formula; symmetry; system; functional; remark; result
BaSrNiGa; R3m; at 2 GPa; DFT-PBEsol; -; "unit-cell parameter a 4.188 Å; c-axis lattice parameter 23.46 Å; D_calc 4.939 g cm⁻³; mean nearest-neighbor separation 2.796 Å; mean Ni-site bond distance (CN = 3) 2.418 Å"
Ni2RhAl; P4/mmm; -; r²SCAN+SOC; -; net magnetic moment μ 0.29 μB per atom
Cs2RbK3At6; Cm; -; DFT-HSE06; -; "D_calc 4.365 g cm⁻³; mean nearest-neighbor separation 3.745 Å; unit-cell parameter a 28.00 Å; lattice parameter b 5.360 Å; c-axis lattice parameter 9.287 Å; ∠(a, c) of the conventional cell 109.4 deg"
NaLa2TaS4O2; P1; -; AM05; -; hole effective mass (harmonic mean over directions) 0.825 mₑ
Sr4ZnCdBi4; Cm; +2.4% biaxial strain in the (001) plane; PBE0; -; V/N 35.4 Å³/atom
MnInGaTe4; I-4; -; DFT (LDA); not the ground state; net magnetic moment μ 0.71 μB per atom
OsPdAs; F-43m; -; optB86b-vdW; -; "DOS near E_F (about ±0.2 eV) 0.434 states/eV per atom; mean carrier speed at the Fermi energy 7.184 10⁵ m/s"
FrK4Br5; Immm; -; PET-MAD-S 1.6+D3(BJ) (machine-learned potential); without LO-TO splitting; top zone-centre optical mode 137 cm-1